First-principles data

Task: estimate the HSE06 hybrid DFT result for Pm5Re2O12 in C2/m (remark: 4f levels left out).
Answer: calculated E_gap 1.2 eV

Task: estimate the r²SCAN+U result for monoclinic CaMn3O14P4 in P21/c.
Answer: volume per atom 12 Å3/atom